| Crystal | Symmetry | System | Theory | Remark | Result |
|---|---|---|---|---|---|
| Al4CdGa2La | No. 123 | - | MACE-MPA-0 (machine-learned potential) | doubtful: it relaxed to a cell whose proportions differ from the given one's by over 8% | average volume per atom 20.5 Å³ per atom |
| CNaO5Pu | No. 194 | under biaxial strain of +1.2% in the (11-20) plane | HSE06 | - | net magnetization 0.38 μB per atom |